Simulation summary

Calculations on the zirconium–palladium neutral-atom pair in isolation (interaction energy as a fraction of the bare internuclear repulsion, lowest state identified) with scalar-relativistic r²SCAN (remark: not checked against measurements; r2SCAN's free Zr atom has a configuration that isn't the lowest in CCSD(T)) yield a φ(r = 1 Å) of 0.00715, a φ(r = 1.1 Å) of 0.00480, a φ(r = 1.2 Å) of 0.00322, a φ(r = 1.3 Å) of 0.00212, a φ(r = 1.4 Å) of 0.00135 and a φ(r = 1.5 Å) of 0.000808.